With rev-vdW-DF2, we obtain for AsH$_{3}$ adsorbed on the Mo(110)(2×1)-O surface with O in threefold hollows at 1/2 ML (associative (non-dissociative) adsorption at 0.89 nm⁻²) (remark: at best metastable, as a reacted form is lower in r2SCAN+rVV10) a closest bonding distance of adsorbate As to surface Mo of 2.66 angstrom.